compound & symmetry & functional & maximum local magnetic moment (PBEsol+U+V) [Bohr magnetons] \\
\hline
Fe(BF4)F & P4/n, no. 85 & PBEsol+U+V (U and V by linear response) & 3.36 \\